Calculated properties

Q: What does HSE06 give for a neutral Ba-on-Zn antisite defect in ZnBa₃O₄ (space group R3̄c) (32 atoms per supercell)?
A: The calculated widest gap near the Fermi level is 3.460 eV and the calculated gap between filled and empty levels is 3.460 eV.

Q: What does HSE06 give for a Pb substitutional on Cu in 3R-cuprous aluminate (x_Pb = 6.25%)?
A: The calculated widest gap near the Fermi level is 1.768 eV, the calculated gap between filled and empty levels is 0.000 eV, the net spin moment of the cell is 1 μB and the largest spin moment on one atom is 0.079 μB.

Task: estimate the HSE06 result for neutral O at an interstitial site in TaCu₃S₃Te (space group R3m) (32 atoms per supercell).
Answer: calculated widest gap near the Fermi level 2.413 eV and calculated gap between filled and empty levels 2.413 eV

Q: What does GW (G0W0 from r²SCAN) give for a Rh substitutional on P (site 1 of 5) in beryllium diphosphide (BeP₂) (space group C2/c) (1 of 16 replaced)?
A: The calculated widest gap near the Fermi level is 1.347 eV and the calculated gap between filled and empty levels is 1.347 eV.

Q: What does DD-r²SCANH give for K₂H₂AlOF₅ (space group Cmcm)?
A: The calculated widest gap near the Fermi level is 11.94 eV and the calculated gap between filled and empty levels is 11.94 eV.

Q: What does DD-RSH-CAM give for a Nb substitutional on Ge in thortveitite-type scandium pyrogermanate (1 of 6 replaced)?
A: The calculated widest gap near the Fermi level is 4.448 eV, the calculated gap between filled and empty levels is 3.372 eV, the net spin moment of the cell is 1 μB and the largest spin moment on one atom is 0.503 μB.

Task: estimate the MS-B86bl result for a neutral O monovacancy (site 2 of 5) in FeZnPO₅ (space group P1̄) (32 atoms per supercell).
Answer: calculated widest gap near the Fermi level 0.536 eV and calculated gap between filled and empty levels 0.536 eV

Q: What does HSE06 give for a Ge substitutional on P (site 4 of 8) in ordered Ga₀.₆₂₅Al₀.₃₇₅P (space group Cm) (1 of 16 replaced) (remark: doubtful)?
A: The calculated widest gap near the Fermi level is 1.448 eV, the net spin moment of the cell is 0.000 μB and the largest spin moment on one atom is 0.000 μB.

Q: What does r²SCAN+D3(BJ) give for neutral F at an interstitial site in TiZr₂S₂Se₄ (space group P3m1) (36 atoms per supercell)?
A: The calculated widest gap near the Fermi level is 0.382 eV and the calculated gap between filled and empty levels is 0.000 eV.

Task: estimate the HSE06 result for CoI3 (space group C2/m).
Answer: calculated widest gap near the Fermi level 1.597 eV and calculated gap between filled and empty levels 1.597 eV

Q: What does PBEsol give for Zn₂HgSSe₂ (space group Cm)?
A: The calculated widest gap near the Fermi level is 0.416 eV and the calculated gap between filled and empty levels is 0.416 eV.

Q: What does vdW-DF2 give for a Cl substitutional on Se in AgYSSe (space group P2₁) (1 of 8 replaced)?
A: The calculated widest gap near the Fermi level is 1.278 eV and the calculated gap between filled and empty levels is 0.000 eV.

Q: What does DD-r²SCANH give for GdCuOSe (space group P4/nmm)?
A: The calculated widest gap near the Fermi level is 2.606 eV, the calculated gap between filled and empty levels is 2.606 eV and the largest spin moment on one atom is 6.932 μB.

Task: estimate the r²SCANh result for KBaHgSb (space group F-43m).
Answer: calculated widest gap near the Fermi level 1.391 eV and calculated gap between filled and empty levels 1.391 eV

Q: What does HSE06+D3(BJ) give for a Te substitutional on S in Sn₃HfS₂Se₆ (space group P2/m) (1 of 4 replaced)?
A: The calculated widest gap near the Fermi level is 0.229 eV and the calculated gap between filled and empty levels is 0.229 eV.

Q: What does PBEsol give for a Cl substitutional on F (next to 2 Li and 2 Mn) in MnLi₂F₅ (space group P1̄) (1 of 20 replaced)?
A: The calculated widest gap near the Fermi level is 0.914 eV and the calculated gap between filled and empty levels is 0.914 eV.